DFT (PBE) gives wurtzite CdTe in P63mc (-1% uniaxial strain along [0001]) a mean strain normal to the load axis of 0.280 %.
DFT (PBEsol) predicts that trigonal BaSrPt2As2 in P-3m1 (under uniaxial strain of -2% in the [11-20] direction) has a mean strain normal to the load axis of 0.758 %.
DFT (PBE) predicts that tetragonal Pb2SeTe in P4/mmm (under uniaxial strain of +1.5% in the [110] direction) has a mean strain normal to the load axis of -0.106 %.
r²SCAN+D3(BJ) predicts that TaMo3S8 in P-6m2 (+1.5% uniaxial strain along [0001]) has a mean strain normal to the load axis of -0.039 %.
DFT (PBE) predicts that hexagonal TiCoSi in P-62m (under uniaxial strain of -1% in the [1-100] direction) has a mean strain normal to the load axis of 0.286 %.
DFT (PBE) predicts that MnZn5O6 in P3m1 (-1.5% uniaxial strain along [11-20]) has a mean strain normal to the load axis of 0.535 %.
DFT (PBEsol) gives cubic CuZr in Pm-3m (under uniaxial strain of +0.8% in the [110] direction) (remark: doubtful) a mean strain normal to the load axis of -0.397 %.
r2SCAN meta-GGA predicts that rhombohedral Cd2GeSiO6 in R3 (under uniaxial strain of +0.8% in the [0001] direction) has a mean strain normal to the load axis of -0.162 %.
DFT (PBEsol) gives hexagonal SnSiC2 in P6_3mc (under uniaxial strain of +1.5% in the [11-20] direction) a mean strain normal to the load axis of -0.291 %.
DFT (PBE) gives Co2Pd in P-3m1 (+1.5% uniaxial strain along [0001]) a mean strain normal to the load axis of -0.336 %.
rev-vdW-DF2 predicts that trigonal W2S3Te in P3m1 (under uniaxial strain of -1% in the [1-100] direction) has a mean strain normal to the load axis of 0.185 %.
DFT (PBE) gives rhombohedral VTaCSi in R3m (under uniaxial strain of +2% in the [0001] direction) a mean strain normal to the load axis of -0.692 %.
DFT (PBEsol) predicts that ZrTa6C7 in R-3m (-1% uniaxial strain along [0001]) has a mean strain normal to the load axis of 0.267 %.
PBE+D3(BJ) predicts that trigonal SnSSe in P3m1 (under uniaxial strain of -1.2% in the [1-100] direction) has a mean strain normal to the load axis of 0.373 %.
DFT (PBE) gives tetragonal ScHf3Al12 in P4mm (under uniaxial strain of -1% in the [001] direction) a mean strain normal to the load axis of 0.183 %.
PBE+D3(BJ) predicts that trigonal Al2Se3 in P-3m1 (under uniaxial strain of +1.6% in the [1-100] direction) has a mean strain normal to the load axis of -0.337 %.
DFT (PBEsol) gives tetragonal Cd2ZnN2 in I4/mmm (under uniaxial strain of -1.5% in the [110] direction) a mean strain normal to the load axis of 0.605 %.
DFT (PBE) predicts that WC-type MoC (under uniaxial strain of -0.5% in the [0001] direction) has a mean strain normal to the load axis of 0.101 %.
DFT (PBE) predicts that 2H-SiGe (under uniaxial strain of -2% in the [1-100] direction) has a mean strain normal to the load axis of 0.353 %.
DFT (PBE) gives monoclinic HfO2 in P2_1/c (under uniaxial strain of +3% in the [100] direction) a mean strain normal to the load axis of -0.789 %.
DFT-LDA predicts that tetragonal CsCeO2 in P4/mmm (under uniaxial strain of +2% in the [001] direction) has a mean strain normal to the load axis of -0.191 %.
DFT (PBEsol) predicts that 27R-SiC in R3m (-2.4% uniaxial strain along [1-100]) has a mean strain normal to the load axis of 0.386 %.
DFT (PBE) predicts that trigonal ZrSiC2 in P3m1 (under uniaxial strain of +2% in the [1-100] direction) has a mean strain normal to the load axis of -0.464 %.
DFT-LDA predicts that trigonal ReW2O9 in P-3m1 (under uniaxial strain of -1% in the [11-20] direction) has a mean strain normal to the load axis of 0.357 %.